Calculations on an O atom (neighbours Ga at 1.86 Å (which has 4 O), Zn at 1.94 Å (4 O), In at 2.09 Å (5 O)) in amorphous InGaZnO4 (cooled at 3 K/ps) (defect-free, quenched sample 1, 1 eV broadening, energy scale calibrated to ZnO's measured peak) with LAK with a full core hole on r²SCAN geometries (remark: not checked against measurements; a learned potential made the glass) yield an O K-edge XAS peak cross-section (1st of 3 peaks) of 0.98 Mb, an O K-edge XANES peak height (absolute cross section, 2nd of 3 peaks) of 0.78 Mb and an O K-edge NEXAFS cross section at the 3rd of 3 maxima of 0.44 Mb.